Simulation summary

Within rev-vdW-DF2, an ordered monolayer of the carboxylic acid C12H24O2 (R-COOH → RCOO* + ½ H2, R = undecyl) on (0001) face of bare ruthenium (3.97 molecules/nm², 1 per cell) (remark: not checked against measurements) is found to have a reaction energy per molecule relative to the uncoated surface and gas-phase molecules (negative = favorable) of -2.14 eV, an energy change per unit area on reaction of the gas with the uncoated surface (negative if energy is released) of -8.5 eV/nm² and a Φ_bare of 5.34 eV.
the gas-phase dissociative ionization e⁻ + GeH2(py) → GeH(py)⁺ + H + 2 e⁻ (py: pyridine) was studied in r2SCAN-D4//ωB97X-D3(BJ) (remark: not checked against measurements), where its 0 K thermochemical limit for the reaction equals 8.81 eV.